DFT results

Sr3LuBi3 (space group Pnma) / r2SCAN+rVV10 / net magnetic moment μ: 0.0 μB/atom
Hf2Sn4Ta2O13 (space group C222_1) / r²SCAN / net magnetic moment μ: 0.0 μB/atom
InSi2P (space group Cmcm) / r2SCAN+rVV10 / net magnetic moment μ: 0.0 μB/atom
Fe5AlB2 (space group I4/mcm) / r²SCAN / net magnetic moment μ: 1.4 μB/atom